Calculated properties

* CrCmO3 (Pnma): r²SCAN+U distance to the next valence band of its spin 0.00 eV
* B2 neptunium monotelluride: r²SCAN+rVV10 interband ε2 (3 eV) 8.2, interband ε2 (5 eV) 13
* CaIrNSi (P4/nmm, No. 129): r2SCAN shear modulus 69.6 GPa, Young's modulus 179 GPa, Poisson ratio 0.29, density 7.18 g/cm³, hydrostatic bulk modulus 140 GPa, universal anisotropy index 0.39
* Ag<sub>2</sub>AuMg (I-4m2, No. 119): r2SCAN reflectance (450 nm) 63 %, reflectance (550 nm) 83 %, reflectance (633 nm) 92 %, reflectance (650 nm) 92 %